First-principles data

formula, space group, functional, result
Cu2In2TeS3, No. 5, HSE06 with spin-orbit coupling, valley splitting Δv of the valence band edge at the HSE06 level 0.000 meV; HSE06+SOC band gap indirectness (E_dir − Eg) 0.00 eV
phospham (PN2H), No. 19, HSE06 with spin-orbit coupling, valley splitting Δv of the valence band edge at the HSE06 level 0.000 meV; relative weight of the Rashba component in the HSE06 conduction-band-edge spin texture 0.00 %; Rashba-like share of the spin pattern at the top of the valence band (HSE06 hybrid functional) 0.00 %
Ca3AlSbO7, No. 107, HSE06 with spin-orbit coupling, valley splitting Δv of the valence band edge at the HSE06 level 0.000 meV
AuAsS, No. 11, HSE06 with spin-orbit coupling, valley splitting Δv of the valence band edge at the HSE06 level 0.000 meV; relative weight of the Rashba component in the HSE06 conduction-band-edge spin texture 0.00 %; Rashba-like share of the spin pattern at the top of the valence band (HSE06 hybrid functional) 0.00 %
Ca3InSbO7, I4mm, HSE06 with spin-orbit coupling, valley splitting Δv of the valence band edge at the HSE06 level 0.000 meV
Sr3GaSbO7, No. 107, HSE06 with spin-orbit coupling, valley splitting Δv of the valence band edge at the HSE06 level 0.000 meV
beta-NaFeO2-type zinc germanium nitride, -, HSE06 with spin-orbit coupling, valley splitting Δv of the valence band edge at the HSE06 level 0.000 meV; relative weight of the Rashba component in the HSE06 conduction-band-edge spin texture 0.00 %; Rashba-like share of the spin pattern at the top of the valence band (HSE06 hybrid functional) 0.00 %
Sr3InSbO7, I4mm, HSE06 with spin-orbit coupling, valley splitting Δv of the valence band edge at the HSE06 level 0.000 meV